r²SCAN run on Ta2N (P-31m) finished: bare intraband plasma frequency ħω_p = 4.02 eV, lowest unscreened intraband plasma energy over electric-field directions = 3.28 eV, lowest plasmon energy = 21.26 eV, solar absorptance αs (opaque) = 47 %, luminous transmittance T_lum for a 10 nm thin film = 20 %, width of the energy range where the principal components of Re ε differ in sign = 0.00 eV
r²SCAN run on intermetallic Y₂Sc₃Sn₂ (C2/m, No. 12) finished: N(EF) including spin-orbit coupling = 0.62 per eV per atom